DFT results

When HfTa3Si2 (Fmm2) is calculated with the RPA on the bulk modulus (on r2SCAN's orbitals), the random phase approximation (RPA) bulk modulus B is 205 GPa. We ran derived from DFT (r2SCAN) on trigonal As2 Ca1 O6 (No. 162) and found that its starting DFT (r2SCAN) gap for G0W0 is 4.49 eV. When a (102) slab of monoclinic F7 Sc1 Sr2 (No. 14) is calculated with DFT (r2SCAN), the IP is 8.54 eV. When zinc-blende BePo (No. 216) is calculated with hybrid DFT (HSE06), the calculated energy gap is 2.24 eV.